Simulation summary

When an O atom (bonded to 1 In, 1 Ga and 1 Zn; 3.01 Å from the defect) at an O vacancy with one H 3.1 Å away (charge -1; as H on metal; the missing O was bonded to 1 Ga and 2 Zn; the metals nearest to the vacant site are Zn at 1.6 Å, Ga at 1.6 Å, Zn at 2.2 Å, Zn at 2.6 Å and In at 3.3 Å) in amorphous In-Ga-Zn oxide (In:Ga:Zn = 2:1:1) is calculated with LAK on r2SCAN geometries (remark: such values missed their lab check; a learned potential made the glass; the structure isn't a minimum in HSE06; it may ionize in a larger cell; metals trap two of the electrons, and in HSE06 such forms are almost never as stable as charge +1), the quadrupole coupling C_Q of ¹⁷O is 3.78 MHz.